DFT results

Q: What does r2SCAN on HSE06 geometries give for the (Mg_Ga + Be_Ga) complex in β-Ga₂O₃ in C2/m (charge -1, spin 1/2, on the Ga site with 4 O at a mean 1.84 Å and the Ga site with 6 O at a mean 2.00 Å, about C1 symmetry, nucleus: Be with 4 O at 1.63 to 1.73 Å, part of the defect, 1.73 Å from the atom with the most spin)?
A: The isotropic ⁹Be hyperfine coupling a is 3.65 MHz, the axial ⁹Be hyperfine coupling b (A∥ = a + 2b) is -1.09 MHz, the quadrupole coupling eQVzz/h of ⁹Be is 0.66 MHz and the net spin on the atom (in its Voronoi cell) is -0.009 electrons.